When MgBrCl in P21/m is calculated with r²SCAN with spin–orbit coupling, the valence spin splitting is 0.00 meV, the valence spin splitting coefficient α is 0.00 eV Å, the conduction spin splitting is 0.00 meV and the conduction spin splitting coefficient α is 0.00 eV Å.
We ran r²SCAN with spin–orbit coupling on LiZrRhGe in F-43m and found that its valence spin splitting is 0.00 meV, its valence spin splitting coefficient α is 0.07 eV Å, its conduction spin splitting is 0.00 meV and its conduction spin splitting coefficient α is 0.07 eV Å.
We ran r²SCAN with spin–orbit coupling on RbCaBiI6 in P312 and found that its valence spin splitting is 97 meV and its conduction spin splitting is 260 meV.
When KAuCl4 in P21/c is calculated with r²SCAN with spin–orbit coupling, the valence spin splitting is 0.00 meV, the valence spin splitting coefficient α is 0.00 eV Å, the conduction spin splitting is 0.00 meV and the conduction spin splitting coefficient α is 0.00 eV Å.
When Sn2O(CN2) in Pccn is calculated with r²SCAN with spin–orbit coupling, the valence spin splitting is 0.00 meV, the valence spin splitting coefficient α is 0.00 eV Å, the conduction spin splitting is 0.00 meV and the conduction spin splitting coefficient α is 0.00 eV Å.
We ran r²SCAN with spin–orbit coupling on C12H15ClO3S in C2 and found that its valence spin splitting is 0.00 meV and its conduction spin splitting is 0.00 meV.
When SrCeAg2F8 in Pmmm is calculated with r²SCAN with spin–orbit coupling, the valence spin splitting is 0.00 meV, the valence spin splitting coefficient α is 0.00 eV Å, the conduction spin splitting is 0.00 meV and the conduction spin splitting coefficient α is 0.00 eV Å.
We ran r²SCAN with spin–orbit coupling on C6H18Cl2N2O2 in P-1 and found that its valence spin splitting is 0.00 meV, its valence spin splitting coefficient α is 0.00 eV Å, its conduction spin splitting is 0.00 meV and its conduction spin splitting coefficient α is 0.00 eV Å.